## gas-phase reaction Ge(C5Me5)2 → Ge(C5Me5) + C5Me5
r2SCAN-D4//PBE0-D3(BJ) results
remark: not checked against measurements
reaction enthalpy for bond cleavage at 298 K: 220.6 kJ/mol